Simulation summary

With r2SCAN, we obtain for Hf15VO32 (Cm) a modulus of elasticity in shear of 87 GPa and a Young's modulus E of 222 GPa.
Calculations on BaTe2S (P-42_1m, tetragonal) with r2SCAN+rVV10 yield a formation energy from the elements of -1.03 eV per atom.
With r2SCAN, we obtain for MgHgTe2 (I-42d) a formation energy from the elements of -0.62 eV per atom.
With r2SCAN, we obtain for Er2Au(012) (Pnma, orthorhombic) a workfunction of 3.24 eV.
Calculations on Mn3N (P6_322, hexagonal) with r2SCAN yield a modulus of elasticity in shear of 77 GPa and a Young's modulus E of 181 GPa.
With HSE06, we obtain for La7YSc8O24 (Cm) a formation energy from the elements of -3.67 eV per atom.
Calculations on In5Bi (P-1, triclinic) (no spin) with r2SCAN yield a calculated density of 7.72 g/cm3, an E_coh of 2.38 eV per atom and an electronic DOS g(EF) of 0.497 per eV per atom.
Calculations on Tm2Ni2Pb (Cmmm, orthorhombic) with r2SCAN (remark: 4f moments left out) yield a net magnetic moment μ of 0.00 Bohr magnetons per atom.
Calculations on Y2Ir2Ge (Immm, orthorhombic) with r2SCAN yield a ΔE for the lowest-energy site swap of two unlike atoms of 0.73 eV.
Calculations on Hg3Sb2As4 (C2/c, monoclinic) with r2SCAN+rVV10 yield a formation energy from the elements of 0.04 eV per atom.
Calculations on Ta2V2C3 (C2/m, monoclinic) (temperature: 1600) with PET-MAD, by classical dynamics yield a linear thermal expansivity α averaged over 300–1600 K in MD with a foundation potential of 7.2 ×10⁻⁶ K⁻¹.
With r2SCAN+U, we obtain for Sr16Mn7Mo8AsO48 (P1, triclinic) a maximum on-site magnetic moment of 4.17 μB, a magnetization of 0.00 T and an energy by which FM order is favored over the best competing order of -11 meV per magnetic atom.